amorphous InGaZnO4 of low density (5.53 g/cm³), O atom (bonded to 1 In, 1 Ga and 1 Zn; 3.33 Å from the defect) at an O vacancy holding two H (charge 0; as two H on metals; the missing O was bonded to 1 In, 1 Ga and 1 Zn; nearest metals Zn at 2.6 Å, In at 2.6 Å, Ga at 2.7 Å, Zn at 2.9 Å and Zn at 3.2 Å)
functional: r2SCAN
remark: such values missed their lab check; a learned potential made the glass
¹⁷O QCC (C_Q): 5.46 MHz
asymmetry ηQ of the quadrupole coupling tensor: 0.31